DFT results

| compound | space group | system | functional | remark | result |
|---|---|---|---|---|---|
| Fe<sub>2</sub>Ge<sub>3</sub> | P-4c2, tetragonal | neutral vacant germanium site (4-fold site), 40-atom host supercell | SOGGA | - | calculated ε(lowest unoccupied) − ε(highest occupied) 0.000 eV |
| ZrTe | - | neutral vacant zirconium site in a sheet, 36-atom host supercell | DFT-HSE06 | doubtful | calculated ε(lowest unoccupied) − ε(highest occupied) 0.168 eV |
| GeSi2C2Sn | P1 | neutral Sn-on-Ge antisite, 24-atom cell | optB88-vdW | - | calculated ε(lowest unoccupied) − ε(highest occupied) 0.000 eV |
| NaBiF₆ | R-3 | - | DFT-HSE06 | - | calculated ε(lowest unoccupied) − ε(highest occupied) 5.368 eV |
| TaAs | I4<sub>1</sub>md, tetragonal | tungsten substitutional on arsenic, on 1 of 18 sublattice sites | BEEF-vdW | - | calculated ε(lowest unoccupied) − ε(highest occupied) 0.000 eV |
| KVS<sub>2</sub>O<sub>8</sub> | R-3, rhombohedral | nitrogen substitutional on oxygen (4-fold site), on 1 of 32 sublattice sites | DFT-PBEsol | - | calculated ε(lowest unoccupied) − ε(highest occupied) 0.000 eV |
| ordered In<sub>0.375</sub>Ga<sub>0.5</sub>Al<sub>0.125</sub>As | Amm2, orthorhombic | - | WC | - | calculated ε(lowest unoccupied) − ε(highest occupied) 0.195 eV |
| Cd<sub>3</sub>HgZn<sub>3</sub>Te<sub>7</sub> | R3m, rhombohedral | aluminum substitutional on zinc (site 1 of 3), on 1 of 9 sublattice sites | DFT (LDA) | - | calculated ε(lowest unoccupied) − ε(highest occupied) 0.000 eV |
| Sn2Ge9Si | Cm | - | DFT-HSE06 | - | calculated ε(lowest unoccupied) − ε(highest occupied) 0.000 eV |
| sinoite (Si<sub>2</sub>N<sub>2</sub>O) | - | ruthenium substitutional on silicon, 12.5% Ru doping | r2SCAN+rVV10 | - | calculated ε(lowest unoccupied) − ε(highest occupied) 1.376 eV |
| TiSn<sub>3</sub>S<sub>4</sub>Se<sub>4</sub> | C2, monoclinic | chlorine substitutional on selenium (site 1 of 2), on 1 of 8 sublattice sites | optPBE-vdW | - | calculated ε(lowest unoccupied) − ε(highest occupied) 0.000 eV |
| P<sub>2</sub>Se | P2<sub>1</sub>/m, monoclinic | sulfur substitutional on selenium, on 1 of 8 sublattice sites | rVV10 | - | calculated ε(lowest unoccupied) − ε(highest occupied) 0.000 eV |
| SrVP<sub>2</sub>O<sub>8</sub> | C2/m, monoclinic | neutral vacant strontium site, 48-atom host supercell | HISS | - | calculated ε(lowest unoccupied) − ε(highest occupied) 2.107 eV; M<sub>tot</sub> per cell 2 μB; largest atomic spin magnetic moment 0.832 μB |
| wurtzite InAs | P6<sub>3</sub>mc, hexagonal | - | DFT-PBEsol | - | calculated ε(lowest unoccupied) − ε(highest occupied) 0.000 eV |
| rock salt PbSe | - | bromine substitutional on selenium, on 1 of 16 sublattice sites | SG4 | - | calculated ε(lowest unoccupied) − ε(highest occupied) 0.000 eV |
| CsCaMnCl<sub>6</sub> | C2, monoclinic | - | evGW@r2SCAN | - | calculated ε(lowest unoccupied) − ε(highest occupied) 4.468 eV |
| KAs<sub>2</sub> | C2/m, monoclinic | strontium substitutional on potassium, on 1 of 12 sublattice sites | rev-vdW-DF2 | - | calculated ε(lowest unoccupied) − ε(highest occupied) 0.000 eV |
| In4P2AsSb | P3m1 | - | r2SCAN+rVV10 | - | calculated ε(lowest unoccupied) − ε(highest occupied) 0.000 eV |
| ordered Cd<sub>0.5</sub>Hg<sub>0.5</sub>Se<sub>0.25</sub>Te<sub>0.75</sub> | Pmm2, orthorhombic | - | DFT (LDA) | - | calculated ε(lowest unoccupied) − ε(highest occupied) 0.038 eV |
| SrBi2O4 | C2/m | P substituting for O (site 2 of 4), 1 in 16 | DFT-HSE06 | - | calculated ε(lowest unoccupied) − ε(highest occupied) 1.445 eV; M<sub>tot</sub> per cell 1 μB; largest atomic spin magnetic moment 0.351 μB |
| BaSi2 | P4332 | S substituting for Si, 1 in 32 | DFT-HSE06 | doubtful | calculated ε(lowest unoccupied) − ε(highest occupied) 0.189 eV |
| ordered Zr<sub>0.5</sub>Ti<sub>0.5</sub>SeTe | - | atomically thin sheet | DFT-HSE06 | - | calculated ε(lowest unoccupied) − ε(highest occupied) 0.046 eV |
| In<sub>3</sub>N<sub>2</sub>P | Cc, monoclinic | arsenic substitutional on phosphorus, on 1 of 6 sublattice sites | DFT-HSE06 | - | calculated ε(lowest unoccupied) − ε(highest occupied) 0.172 eV |
| L12 Pd3Sn | Pm-3m | Pb substituting for Sn, 1 in 8 | DFT-HSE06 | - | calculated ε(lowest unoccupied) − ε(highest occupied) 0.000 eV |